PET-OMat-S (machine-learned potential) predicts that LaB6 (Pm-3m) has a lowest zone-centre optic mode frequency (negative when imaginary) of 171.7 1/cm.

PET-OMAD-S (machine-learned potential) predicts that HgSnNAs (P3m1) has a lowest zone-centre optic mode frequency (negative when imaginary) of 44.60 1/cm.

PET-OMat-S (machine-learned potential) predicts that HfZrPtAl (F-43m) has a lowest zone-centre optic mode frequency (negative when imaginary) of 82.89 1/cm.

GGA-PBEsol gives BaMg2P2 (P-3m1) (+2.25% (0001) biaxial strain, out-of-plane dimension fixed) a lowest zone-centre optic mode frequency (negative when imaginary) of 100.8 1/cm, an average high-frequency dielectric constant of 8.504 and a directionally averaged long-wavelength refractive index of 2.916.

PET-OMat-S (machine-learned potential) gives HfVCSi (R3m) a lowest zone-centre optic mode frequency (negative when imaginary) of 151.3 1/cm.

GGA-PBEsol gives BiPb2TaO6 (Pmm2) a lowest zone-centre optic mode frequency (negative when imaginary) of -134.9 1/cm.

PET-OMAD-S (machine-learned potential) gives ordered Ti2In0.5Al0.5N (P-6m2) a lowest zone-centre optic mode frequency (negative when imaginary) of 76.20 1/cm.

PET-OMAD-S (machine-learned potential) gives In2Ga3BN6 (P3m1) a lowest zone-centre optic mode frequency (negative when imaginary) of -73.85 1/cm.

r²SCAN predicts that MoSiC2 (P3m1) (ε_biax = +3% in the (10-10) plane) has a lowest zone-centre optic mode frequency (negative when imaginary) of 166.5 1/cm.

GGA-PBEsol gives cubic perovskite CsPbF3 (remark: doubtful) a lowest zone-centre optic mode frequency (negative when imaginary) of -71.38 1/cm.

PET-OMAD-S+D3(BJ) (machine-learned potential) gives B2NP (Cmm2) (at 4.5 GPa) a lowest zone-centre optic mode frequency (negative when imaginary) of -83.06 1/cm.

MACE-MPA-0 (machine-learned potential) predicts that Mg4ReN4 (P-43m) has a lowest zone-centre optic mode frequency (negative when imaginary) of 91.43 1/cm.